{"formula": "Pd2Sr3Si4", "sg": "No. 12", "xc": "r2SCAN meta-GGA", "interband contribution to ε_2 at 3 eV": 9.0, "interband contribution to ε_2 at 5 eV": 5.8}